DFT results

According to r2SCAN+rVV10, a polar o-phase (Pca21) HfO$_{2}$ (011) film with 8 layers of metal ions and vacuum on both sides (bulk polarization along c, 1×2 supercell, OH⁻ on the positive termination and H⁺ on the negative one, each at a coverage of 3 per 74 Å² cell) (remark: not checked against measurements; the bare film is only metastable; it may have no barrier to the lower form; sensitive to the arrangement of H; only metastable) has an IP − IP_bare (each from the bulk valence band edge and averaged over both faces) of 0.47 eV.